Calculated properties

At the optB86b-vdW level, the Bi(Nb) defect (site 2 of 2) in NbSe2 (niobium(IV) selenide) (P6_3/mmc) (1 in 12) (remark: doubtful: it includes the strain energy of another functional's geometry) shows a substitutional energy of 3.43 eV. At the PET-OMat-S (machine-learned potential) level, the Zn(Si) defect in Cu2HfSi2 (I4/mmm) (1 in 10) shows a substitutional energy of 0.37 eV. At the r2SCAN+SOC level, the Y(La) defect in LaPRh (I4_1md) (1 in 10) (remark: doubtful: it includes the strain energy of another functional's geometry) shows a substitutional energy of 0.09 eV. At the SCAN level, the Sc(In) defect in AgInSe2 (silver indium diselenide) (R-3m) (1 in 7) (remark: doubtful: it includes the strain energy of another functional's geometry) shows a substitutional energy of -3.11 eV. According to GGA-PBEsol, the Cl(S) defect in ordered Ti2CS0.5Se0.5 (P-6m2) (1 in 4) has a substitutional energy of 1.04 eV. According to PET-OMat-S (machine-learned potential), W substituting for Nb in HfNb2C3 (P-3m1) (1 in 8) has a substitutional energy of 1.31 eV. At the HSE level, vanadium at the Zr position (4-fold site) in AlNi4Zr5 (P4/m) (1 in 15) shows a substitutional energy of 0.27 eV. At the HSE06+D3(BJ) level, the Br(S) defect (next to 3 Mo) in Mo3NbS4Se4 (Pmm2) (1 in 16) (remark: doubtful: it includes the strain energy of another functional's geometry) shows a substitutional energy of 0.50 eV.